First-principles data

## ScSe(11-20) surface (No. 187), slab thickness = 5.4 Å
rMS-RPBEl results
density of states within about 0.2 eV of the Fermi energy: 0.715 states/eV per atom

## TiPdP, thin (001)-oriented layer, film thickness ~11 Å, plane indexed on the ordered lattice, Zr replacing the outermost Ti atoms
r2SCAN meta-GGA results
density of states within about 0.2 eV of the Fermi energy: 0.684 states/eV per atom

## hexagonal TaB₂(10-11) surface, slab thickness = 12.4 Å
DFT (PBEsol) results
density of states within about 0.2 eV of the Fermi energy: 0.236 states/eV per atom

## Pt₈In(100) surface (No. 139), slab thickness = 4.2 Å
r2SCAN meta-GGA results
density of states within about 0.2 eV of the Fermi energy: 1.880 states/eV per atom